oxygen vacancy with incorporated hydrogen near the interface of amorphous HfO2 on amorphous SiO2, model 2, 0.3 Å into the amorphous HfO2 from interface 1 by r2SCAN meta-GGA (remark: one site in one model; a lower structure may be missing; the passivant doesn't stay bonded at the defect; an unsure charge correction; not checked against measurements) -> H binding energy relative to interstitial H 3.9 Å into a-SiO2, positive if bound, EF at the VBM of a-HfO2 -0.26 eV